First-principles data

| Formula | System | Method | Remark | Result |
|---|---|---|---|---|
| aluminum substituting for nickel at the Σ9 (221)[1-10] symmetric tilt grain boundary in CsCl-type NiAl | 0.74 nm² per antisite atom | r2SCAN | not checked against measurements | segregation energy from a substitutional site in bulk NiAl (negative if bound) (most stable site) -1.22 eV |
| Mn on the Ni site at the coincidence interface between NiAl(110) and O-terminated α-quartz SiO2(0001) | solute replacing Ni, d = 0.8 Å from the interface plane, solute density 1/1.74 nm⁻², coincidence cell 15:8, twist 30°, ε(SiO2) = 2.9%, 0.8% | r2SCAN | not checked against measurements; an idealized interface, with no sites tried inside the SiO2; the partner has distorted | segregation energy from a substitutional site in bulk NiAl (negative if bound) -1.21 eV |
| Cl replacing Al at the coincidence heterointerface of NiAl(110) and the Ta-terminated (0001) face of WC-prototype TaN | A = 1.51 nm² per solute, coincidence lattice of 13:20 surface meshes, azimuthal rotation 16.1°, TaN strained by 1.5% and -0.6% | r2SCAN | not checked against measurements; an idealized interface, with no sites tried inside the TaN; the solute relaxes over 1 Å off that site | segregation energy from a substitutional site in bulk NiAl (negative if bound) (most stable site) -1.90 eV |
| S occupying Al sites at the coincidence-lattice interface of NiAl(110) against Si-terminated SiC(111) of the 3C polytype | A = 1.16 nm² per solute, coincidence lattice of 10:14 surface meshes, azimuthal rotation 10.9°, SiC strained by 1.4% and -0.6% | RPBE | not checked against measurements; an idealized interface, with no sites tried inside the SiC | segregation energy from a substitutional site in bulk NiAl (negative if bound) (most stable site) -1.72 eV |
| S substituting for Ni at the coincidence interface of NiAl(110) with bcc Ta(110) | A = 0.70 nm² per solute, coincidence lattice of 2:3 surface meshes, azimuthal rotation 0°, Ta strained by 0.1% and 0.1% | PBEsol | not checked against measurements; an idealized interface, with no sites tried inside the Ta; the solute relaxes over 1 Å off that site | segregation energy from a substitutional site in bulk NiAl (negative if bound) (most stable site) -2.30 eV |
| P in place of an interfacial Ni atom in the NiAl(110)/Ru(0001) coincidence cell | substituting on the most open Ni site, one solute atom per 0.93 nm², matched at 8:15 surface cells, rotated by 30°, Ru strained by -0.2% and -2.2% | r2SCAN | not checked against measurements; an idealized interface, with no sites tried inside the Ru | segregation energy from a substitutional site in bulk NiAl (negative if bound) -2.12 eV |
| S substituting for Ni at the metastable form of the coincidence interface of NiAl(110) with N-terminated wurtzite AlN(000-1) | substitution at the most compressed Ni site, coverage one solute per 0.93 nm², 8 and 11 surface cells matched, relative rotation 12.4°, AlN strained 3.7% and -2.7% | r2SCAN | not checked against measurements; an idealized interface, with no sites tried inside the AlN; the clean interface may be only metastable; a lower, rearranged form isn't counted; the solute relaxes over 1 Å off that site | segregation energy from a substitutional site in bulk NiAl (negative if bound) -2.02 eV |